Calculated properties

## SiBr3CH3* on Si-terminated NbSi2(10-12)
rev-vdW-DF2 results
remark: this method missed its lab check
adsorption energy E_ads (negative = bound): -0.49 eV
ΔEf [CH4(g)/SiH4(g)/HBr(g)/H2(g) reference]: -2.74 eV

## amorphous InGaZnO4 of low density (5.53 g/cm³), O atom (bonded to 2 Ga and 1 Zn at 1.86 to 1.92 Å), defect-free, quenched sample 3
LAK on r2SCAN geometries results
remark: such values missed their lab check; a learned potential made the glass
oxygen-17 quadrupolar coupling C_Q: 4.42 MHz

## CHCHCCHCH* dissociation into CHCHCCH* and CH* on Mo(110)
harmonic transition-state theory on r2SCAN+rVV10//rev-vdW-DF2 results
remark: the same calculation in rev-vdW-DF2 missed its lab check on barriers
log10 kf(200 °C) in s⁻¹: 8.3
log10 kf(300 °C) in s⁻¹: 9.1
log10 kf(400 °C) in s⁻¹: 9.8
log10 of the backward rate constant in site⁻¹ s⁻¹ at 300 °C and unit coverages: 1.0

## clean ruthenium (0001) surface, reaction AlMe3 → C3H8Al* + H* (by C-H scission; AlMe3 = trimethylaluminium) at a full inhibitor layer of (dimethylamino)trimethylsilane (bound by SiMe3(NMe2) → SiC5H14N* + ½ H2; 1.9 per nm²), A = 1.57 nm², P = 10 Pa
transition-state theory on optB88-vdW//r2SCAN+rVV10 results
remark: not checked against measurements; from a constrained structure, not a true saddle; the inhibitors move aside, over an unknown barrier; the top may be a constrained point on the way into the layer; with estimated vibrations
lg(k/s⁻¹) for the reaction starting from the adsorbed state, 250 °C: 7.9

## SiF + H⁻ channel of DEA to gaseous SiHF
PBE0-D3(BJ)//ωB97X-D3(BJ) results
remark: not checked against measurements
0 K thermochemical limit for the reaction: 2.40 eV

## first TS of the aqueous Si(OSiH3)3-OSiH3 + H3PO4 reaction (Si-O bond breaking, cluster model of SiO2), 3 further explicit waters, etchant at 1 mol/L, associative path; at this point: Si-O forms
ωB97M-V/SMD//B3LYP-D4 results
WBI(Si–O_leaving): 0.68
q_IAO(central Si): 1.87 e
charge of the departing O atom in the intrinsic atomic orbital basis: -0.99 e
Si-O WBO (bond being formed): 0.27

## the gas-phase reaction GeHMe3 → GeHMe2 + Me
CCSD(T)//PBE0-D3(BJ) results
bond dissociation energy at 298 K (as an enthalpy): 336.3 kJ mol⁻¹

## α-cristobalite SiO2(101) with 4.9 Q3 silanols (single Si-OH) per nm², reaction O-Sn(NMe2)3* + O3 → O-Sn(NMe2)2(NMeCH2-OOOH)* (oxidant's insertion; following O-H* + Sn(NMe2)4 → O-Sn(NMe2)3* + HNMe2; the grafted Sn is bonded to one O of the surface), 1.63 nm² supercell
rev-vdW-DF2//r2SCAN+rVV10 results
remark: not checked against measurements; a higher saddle may lie on the way; a lower path may exist; an electron probably moves on adsorption; one determinant describes ozone poorly; the surface has already gained unpaired spins
surface reaction barrier from the adsorbed reactant, E_act: 0.40 eV
maximum uphill energy along the reaction pathway, from any state to any later one: 0.40 eV

## layered hexagonal polymorph of AlN (kept unbuckled) with scandium on 50% of all metal sites (those of one basal plane filled before the adjacent plane is started), fully relaxed Al24Sc24N48 supercell
r²SCAN results
remark: not checked against measurements
energy referenced to the wurtzite polymorph: -20.6 meV per formula unit

## [Cu(C2H2O2S)(H2O)3] dissolved in water, square pyramidal, doublet, ligand bound by 1 carboxyl O and 1 thiol S; ligand, in any protonation state: thioglycolate
ωB97M-V/SMD//B3LYP-D4 with no outer waters results
Wiberg index of the copper–carboxyl oxygen bond: 0.24
Wiberg bond order from Cu to the ligand's thiol S: 0.50
WBI_min(Cu–OH2): 0.06
maximum Cu–OH₂ Wiberg bond index: 0.14

## hafnon (hafnium silicate), complex of hydrogen at an interstitial site and hydrogen at an interstitial site, charge state -2, C2 symmetry
HSE06 at r2SCAN's lattice results
2nd shortest H–Si bond length at the defect: 1.560 Å
d_min(H–Si) at the defect: 1.560 Å

## aqueous cleavage of the Si-N bond of Si(NH2)2-NH in the ring Si(NH2)2NH(SiH2NH)2 (a cluster model of silicon nitride) by water, neat H₂O, associative path, 3 added explicit H₂O
B3LYP-D4/C-PCM results
remark: this method missed its lab check; ωB97M-V's Si-N barriers are far below those from measured etch rates
increase in Gibbs energy at 25 °C across the pair of points setting the barrier in ωB97M-V: 73.7 kJ mol⁻¹